[PBE0-D3(BJ) on r2SCAN+rVV10 geometries] SiO₂ in the amorphous state, reaction Si-O + HF → Si-F + H-O of one molecule with one Si-O bond, for one representative 1.63 Å Si–O bond, attacked Si coordinated by 4 O, leaving O by 2 Si, Si–O–Si angle 128° (remark: barely checked against measurements; a learned potential made the glass; probably about 0.2 eV too low, to judge by coupled cluster on molecules): transition-state energy (relative to the free gas and the empty glass) = 0.99 eV, activation barrier (from the molecule's lowest state beside the bond) = 1.35 eV
[r2SCAN+rVV10] a-Si₃N₄ with 4.3 NH₂/nm² and 4.3 NH/nm², reaction N-H* + SiH2I2 → N-SiH2I* + HI, supercell area of 1.16 nm² (remark: this method missed its lab check on barriers; its edge-sharing tetrahedra may be unusually reactive; one patch of a glass that a learned potential made; the slab has a lower form): transition-state energy (relative to the separated reactants) = -0.60 eV
[rev-vdW-DF2//r2SCAN+rVV10] clean ruthenium (0001) surface, reaction HfCl4 → HfCl3* + Cl* at a full inhibitor layer of pentanenitrile (bound by BuCN → C5H8N* + ½ H2; 2.5 per nm²), less one molecule per cell,, supercell area of 1.57 nm² (remark: not checked against measurements; other bonds change too): transition-state energy (relative to the separated reactants) = -2.87 eV, activation barrier (from the adsorbed state) = 0.17 eV, shift of the transition-state energy by the inhibitor (inhibited less uninhibited surface, each at its best site) = -0.55 eV, reaction energy (from the separated reactants to the adsorbed products) = -2.91 eV
[r2SCAN+rVV10] a-HfO₂ slab with 6.7 surface OH per nm², reaction AlMe2(OiPr) → AlMe(OiPr)* + Me* (AlMe2(OiPr) = isopropoxodimethylaluminium), supercell area of 1.19 nm² (remark: this method missed its lab check on barriers; one patch of a glass that a learned potential made): transition-state energy (relative to the separated reactants) = -1.98 eV
[HSE06-D3(BJ)//r2SCAN+rVV10] a-Al₂O₃ slab with 7.2 surface OH per nm², reaction Hf(NO3)4 → Hf(NO3)3* + NO3*, supercell area of 1.11 nm² (remark: r2SCAN+rVV10 missed its lab check on barriers; a lower path may exist; one patch of a glass that a learned potential made; other bonds change too; the slab has a lower form): transition-state energy (relative to the separated reactants) = -0.52 eV